| Crystal | Method | Remark | Standard deviation over samples of the long-range migration barrier from the deepest site (charge +2) [eV] |
|---|---|---|---|
| oxygen vacancy, low-density amorphous InGaZnO4, 5.24 g/cc | HISS | a learned potential made the glass; not checked against measurements | 0.29 |
| O-site vacancy in amorphous quaternary In–Ga–Zn–O, In:Ga:Zn = 5:1:6 | HSE06 (relaxed in HSE06) | a learned potential made the glass; not checked against measurements | 0.19 |
| an O vacancy in amorphous In-Ga-Zn oxide (In:Ga:Zn = 1:1:4) | HSE06 (relaxed in HSE06) | a learned potential made the glass; not checked against measurements | 0.14 |